Simulation summary

With HSE06 ΔSCF on r²SCAN+rVV10 geometries, we obtain for a surface Zn atom (bonded to 3 O, and to O of the adsorbate; 1.4 Å below the adsorbate-free surface's top heavy atom) beside the adsorbed product of the step O-GaMe2* + H2O → O-GaMe(OH)* + CH4 (earlier: GaMe3 binds at O-H and loses Me as CH4) on hydroxyl-covered wurtzite-type ZnO(0001) bearing 5.6 bridge-bonded OH groups per square nanometer (adsorbate coverage of 0.92 per nm²) (remark: its lab check passed, but had no case like this; the slab has an unscreened polarization field; the slab's own field lowers the top's lines by roughly 0.2 eV against the substrate's; the product may have lower forms) a Zn 2p3/2 relative binding energy (substrate line set to zero) of -0.01 eV.